Calculated properties

Calculations on monoclinic MoW2Mn6Si3 (molybdenum tungsten manganese silicide) (C2/m) with PET-OMat-S (machine-learned potential) yield a transverse elastic wave velocity in the polycrystal of 3.516 km/s and a Debye temperature from elastic wave velocities of 508.1 K.
Calculations on monoclinic Ge2 P3 Sb1 Zn2 (C2) with PBEsol yield a transverse elastic wave velocity in the polycrystal of 3.037 km/s and a Debye temperature from elastic wave velocities of 360.8 K.